r²SCAN+rVV10 predicts that cubic In5CdO8 (F-43m) has a density of 6.95 g/cm³, an energy above competing phases of 56 meV/atom, a cohesive energy of 4.41 eV/atom and a states at Fermi level of 0.08 per eV per atom.
DFT (r2SCAN) predicts that trigonal Hf3C2O (P-3m1) has a calculated band gap of 0.00 eV.